Compound & Case & Method & Remark & a [Å] \\
\hline
vacancy-compensated Na-substituted B1-Zn$_{0.67}$Mg$_{0.33}$O (dopant cation fraction 8.33%, 4.17% of O sites empty) & unstressed, disorder represented by a single Zn$_{28}$Mg$_{16}$Na$_4$O$_{46}$ quasirandom cell & DFT (r2SCAN) & not checked against measurements & 4.272 \\